First-principles data

formula; system; functional; remark; electron energy at the ionization cross section maximum [eV]
gaseous AlCl2(OiPr); name: dichloro(isopropoxo)aluminium; binary-encounter-Bethe (BEB) theory on G0W0 levels//ωB97X-D3(BJ); not checked against measurements; 73
gaseous PH2Me; name: methylphosphine; binary-encounter-Bethe (BEB) theory on G0W0 levels//ωB97X-D3(BJ); not checked against measurements; 64
gaseous AlMe2(OH); name: hydroxodimethylaluminium; binary-encounter-Bethe (BEB) theory on G0W0 levels//ωB97X-D3(BJ); not checked against measurements; 72
gaseous Si(nPr)(OMe)2; name: dimethoxo(propyl)silicon; binary-encounter-Bethe (BEB) theory on G0W0 levels//ωB97X-D3(BJ); not checked against measurements; 76
gaseous SeO2; name: selenium dioxide; binary-encounter-Bethe (BEB) theory on G0W0 levels//ωB97X-D3(BJ); not checked against measurements; 87
gaseous SnCl2Br2; name: dibromodichlorotin; binary-encounter-Bethe (BEB) theory on G0W0 levels//ωB97X-D3(BJ); not checked against measurements; 64